compound & symmetry & system & theory & remark & WF [eV] \\
\hline
LaYCu$_2$Si$_2$ (lanthanum yttrium copper silicide) & P$\bar{3}$m1 & (11$\bar{2}$0) face, 6.2 Å film & GGA-PBEsol & doubtful: the cells may differ in a second way, such as a distortion that only some of them made, so their differences needn't come from the stated change & 3.85 \\
NbSi & P213 & (001) surface, 10.0 Å film & r2SCAN+rVV10 & - & 4.05 \\
PtTa$_2$S$_4$Se$_2$ & - & 2D slab & DFT-LDA & - & 5.48 \\
TiNi4P2 & P42/mnm & (001) surface, 7.0 Å film & r2SCAN meta-GGA & - & 4.75 \\
VPd2Zn & P4/mmm & (110) surface, 3.9 Å film & GGA-PBEsol & - & 4.63 \\
B2 TiRu(110) surface & Pm$\bar{3}$m & 10.8 Å film & BLYP & - & 4.12 \\
Ni-Ti compound NiTi & Pnma & (010) face, 6.1 Å film & r2SCAN meta-GGA & - & 4.35 \\
Y-Zn-Ga compound Y$_3$Zn$_2$Ga & - & film, in (110) orientation,, about 8 Å thick & mBEEF & - & 3.74 \\
FePt2 & - & (10-10) film, about 15 Å thick & HSE06 hybrid DFT & - & 4.54 \\
Mo-Ir compound MoIr & - & film, in (110) orientation,, about 10 Å thick ({100} on the underlying cubic axes) & vdW-DF & - & 4.32 \\
V-Pd compound V$_4$Pd & Fmmm & (010) face, 4.2 Å film & r2SCAN meta-GGA & - & 4.70 \\
CoNiCu4 & Cm & (010) surface, 6.1 Å film & DFT-LDA & - & 4.57 \\
Mg-Pt-Ga compound Mg$_4$Pt$_2$Ga$_3$ & C2/m & (100) face, 13.6 Å film & GGA-PBEsol & - & 3.15 \\
Co-Ni-Cu compound Co$_2$Ni$_3$Cu & P$\bar{3}$m1 & (0001) face, 12.1 Å film & GGA-PBEsol & - & 5.09 \\
PdNi$_2$B (palladium nickel boride) & Cmcm & (010) face, 8.3 Å film & r2SCAN+rVV10 & - & 4.83 \\
La-Ag-Al compound LaAg$_2$Al$_2$ & P4/nmm & (100) face, 8.8 Å film & GGA-PBEsol & - & 3.85 \\